DFT results

| formula | symmetry | case | method | heat of solution of C on N's site [eV] | heat of solution of C on N's site at saturation [eV] | change of volume by one atom of C on N's site [Å³] |
|---|---|---|---|---|---|---|
| Nb3N | Pnma | dilute-limit C incorporation | DFT-r2SCAN | -1.45 | 0.32 | 1.4 |
| ZnHf4N3 | P63/mmc | dilute-limit C incorporation | DFT-r2SCAN | -2.18 | -0.12 | 1.8 |
| Hf11N12 | P-1 | dilute-limit C incorporation | DFT-r2SCAN | -0.45 | -0.09 | 2.2 |
| Hf4Zr3N8 | C2/m | dilute C solute | DFT (LDA) | 1.55 | 1.55 | 2.5 |
| Hf2AlN MAX phase | P63/mmc | dilute-limit C incorporation | DFT-PBEsol | -1.87 | -0.05 | 1.9 |